* pristine wurtzite ZnO(101̄0), F atom (bonded to 2 Zn of the surface) of the adsorbed product of the step WF6 → WF5* + F*, coverage 0.75 per nm²: r2SCAN+rVV10 (remark: the product may have lower forms) min. F-Zn bond length (to surface) 1.90 Å, maximum bond length r_max(F–Zn_surf) 2.09 Å, height h above the top non-H atom of the adsorbate-free slab 1.4 Å